Calculated properties

Zn substituting for Mg in MgCdS2 [P-4m2] (1 in 8) was studied in r2SCAN, where its substitution energy equals 1.4 eV.